{"compound": "adsorbate-free Cu (111) facet", "system": "surface Cu atom (bonded to 9 Cu, and to Ga of the adsorbate; level with the adsorbate-free surface's top heavy atom; one of 3 alike) beside intact adsorbed GaCl, at a coverage of 1.14/nm²", "method": "RPBE ΔSCF on r2SCAN+rVV10 geometries", "remark": "its lab check passed, but had no case like this", "Fermi-referenced Cu 2p3/2 XPS binding energy calibrated to a single measured peak [eV]": 932.94, "Cu 2p3/2 core-level shift with respect to the substrate line [eV]": 0.13}